compound	symmetry	functional	volume [Å³ per atom]
TaSi2C3	Imm2	PET-OMat-S (machine-learned potential)	12